compound & symmetry & system & observed & method & remark & result \\
\hline
In$_{2}$SiTe & I$\bar{4}$2d & - & - & HSE06+D3 & - & theoretical minimum direct energy gap 1.27 eV; theoretical density 5.24 g/cm³; E$_{compound}$ − E$_{competing}$ phases 121 meV atom⁻¹ \\
layered alpha-lithium metaaluminate & - & (10$\bar{1}$4) surface plane & - & DFT (r2SCAN) & - & ionization potential 6.19 eV \\
La4Bi2Te & I4/mmm & - & - & DFT (PBEsol) & - & cell volume per atom 33.5 A^3/atom \\
Cu2ZnGeTe2S2 & C2 & - & - & Boltzmann equation in the hybrid HSE06 & - & coherence fraction κ$_{C}$/κ$_{L}$ at room temperature (HSE06, BTE) 1.60 %; ratio of largest to smallest principal lattice thermal conductivity at room temperature from the phonon Boltzmann equation at the HSE06 level 1.10; smallest principal value of the HSE06 BTE lattice thermal conductivity tensor at room temperature 5.04 W/mK; mode-averaged relative phonon linewidth ⟨Γ/ω⟩ (HSE06 + BTE, 300 K) 2.39 %; average lattice thermal conductivity at room temperature (HSE06) 5.35 W/mK \\
AgMgInSe$_{3}$ & Cm & - & - & DD-r2SCANH with spin-orbit coupling & - & theoretical electronic band gap 1.56 eV \\
Cs2Te3 & Cmc21 & - & - & AMSET without the carriers' screening of phonons (r2SCAN's bands fitted to HSE06's, with spin-orbit coupling) & - & Fröhlich scattering fraction for electrons in the impurity-free crystal at room temperature 92 %; AMSET peak σS² along the most favourable axis divided by σS² along the least favourable axis at equal n-type doping and 300 K 33.3; n-type PF_max at room temperature (AMSET, best axis) 9.0 μW/(cm K²); electrical conductivity at an electron concentration of 10¹⁹ cm⁻³ and 300 K (AMSET) 58 S/cm; μ$_{n}$ from AMSET at room temperature and 10¹⁹ electrons/cm³ 36 cm² V⁻¹ s⁻¹ \\
CaMg$_{3}$O$_{4}$ & Imm2 & - & - & hybrid DFT (HSE06) & - & theoretical electronic band gap 4.59 eV \\
Ti$_{2}$TaAlC$_{2}$ & P6$_{3}$/mmc & - & - & DFT (r2SCAN) & - & bulk modulus B 181 GPa \\
Ag$_{2}$CuP$_{4}$O$_{12}$ & C2/c & - & - & r2SCAN+U & the magnetic order is undecided & net magnetic moment μ 0.05 Bohr magnetons per atom \\
LiGaTeS & Pna2$_{1}$ & - & - & hybrid DFT (HSE06) & - & theoretical minimum direct energy gap 3.30 eV \\
Bi$_{2}$SnTe$_{4}$ & R$\bar{3}$m & - & formation enthalpy = -170.5 kJ/mol (298 K, EMF) & vdW-DF3-opt2 & - & formation energy from the elements -0.25 eV/atom \\
Sc$_{2}$SiI$_{2}$ & R$\bar{3}$m & - & - & DFT (r2SCAN) & - & cell volume per atom 29.2 A^3/atom \\